Calculated properties

CuCoInO4 in P21/c by r²SCAN+U => magnetic moment 0.00 μB per atom
ScSb3Te6 in R-3m by r²SCAN+rVV10 => magnetic moment 0.00 μB per atom
La2MgPtSe5 in I4/mcm by r²SCAN+rVV10 => magnetic moment 0.00 μB per atom
ZnO in F-43m by DFT-r2SCAN => magnetic moment 0.00 μB per atom; vs measured: ZnO (P63mc): saturation moment per atom 0.0045 μB (298 K, defect-induced, 480 nm sputtered oxygen-tuned film; thicker films diamagnetic, SQUID magnetometry)
Cs2BaI4 in I-42d by DFT-r2SCAN => magnetic moment 0.00 μB per atom
Ni2InSb3 in P3 by r²SCAN+rVV10 => magnetic moment 0.00 μB per atom
RbBC8 in P-6 by r²SCAN+rVV10 => magnetic moment 0.00 μB per atom
BaAlSn3 in Pnma by DFT-r2SCAN => magnetic moment 0.00 μB per atom
Nb2SeS2 in P21/m by optB88-vdW => magnetic moment 0.00 μB per atom
Zn3BN3 in R-3 by DFT-r2SCAN => magnetic moment 0.00 μB per atom
IrN2O7 in P1 by r²SCAN+rVV10 => magnetic moment 0.00 μB per atom
Mn2SiTe4 in P-4m2 by r²SCAN+rVV10 => magnetic moment 0.00 μB per atom
Mn3FeSi6 in Pcc2 by DFT-r2SCAN (remark: the magnetic order is undecided) => magnetic moment 0.00 μB per atom
CaZn2CoTe4 in P3m1 by DFT-r2SCAN (remark: the magnetic order is undecided) => magnetic moment 0.23 μB per atom
Au3SeF in P63/mmc by r²SCAN+rVV10 => magnetic moment 0.00 μB per atom
Pd3SnO5 in Cmmm by r²SCAN+rVV10 => magnetic moment 0.00 μB per atom
Ba2SrNb2As4 in P21/c by DFT-r2SCAN => magnetic moment 0.00 μB per atom
Fe3Mo2O9 in P21 by r²SCAN+U => magnetic moment 0.14 μB per atom
HfTi3O5 in C2 by r²SCAN+U (remark: the magnetic order is undecided) => magnetic moment 0.07 μB per atom
Co2B2O3Se3 in P3 by r²SCAN+rVV10 => magnetic moment 0.00 μB per atom
Fe7Ti4O18 in P3 by r²SCAN+U (remark: the magnetic order is undecided) => magnetic moment 0.14 μB per atom
FeV(BO3)2 in P312 by r²SCAN+U => magnetic moment 0.30 μB per atom
RuIrSn6 in C2/m by DFT-r2SCAN => magnetic moment 0.00 μB per atom
TiMoAl6 in Cmmm by DFT-r2SCAN => magnetic moment 0.00 μB per atom
Pd7Ge in Fm-3m by DFT-r2SCAN => magnetic moment 0.00 μB per atom
Sc6Ge in C2/c by DFT-r2SCAN (remark: the magnetic order is undecided) => magnetic moment 0.00 μB per atom
Co2NbMoS6 in C2/m by r²SCAN+rVV10 => magnetic moment 0.00 μB per atom
Bi2Mn2O7 in Fd-3m by DFT-r2SCAN => magnetic moment 0.00 μB per atom
Co8Sn in I4/mmm by DFT-r2SCAN => magnetic moment 1.58 μB per atom
KLiO2 in Cmc21 by DFT-r2SCAN => magnetic moment 0.00 μB per atom
YFe2Co2Cu in Amm2 by DFT-r2SCAN => magnetic moment 1.38 μB per atom
ScPdAs in Pnma by r²SCAN+rVV10 => magnetic moment 0.00 μB per atom